Ga2Al4P3Bi3 [P-4m2]
functional: r²SCAN
minimum optical phonon frequency ω$_{min}$ at the Γ point (imaginary modes negative): 36.70 cm^-1
lattice thermal conductivity at 300 K, averaged over x, y and z: 15.31 W m-1 K-1
phonon thermal conductivity perpendicular to the c-axis at 300 K: 18.19 W m-1 K-1
phonon thermal conductivity along the c-axis at 300 K: 9.557 W m-1 K-1
orientation-averaged phonon thermal conductivity at 300 K for isotopically pure material: 15.38 W m-1 K-1

AuTa$_2$ [Fmmm], on the lattice of Ta2Pd
functional: PET-OMat-S (machine-learned potential)
minimum optical phonon frequency ω$_{min}$ at the Γ point (imaginary modes negative): 63.32 cm^-1

SnLi$_2$K$_2$Te$_4$ [C222]
functional: r²SCAN
minimum optical phonon frequency ω$_{min}$ at the Γ point (imaginary modes negative): 34.20 cm^-1
orientationally averaged electronic relative permittivity ε$_r$,∞: 5.067
n$_∞$ (orientational average): 2.251

Ru2ZrN [Cmmm]
functional: r²SCAN
minimum optical phonon frequency ω$_{min}$ at the Γ point (imaginary modes negative): 130.9 cm^-1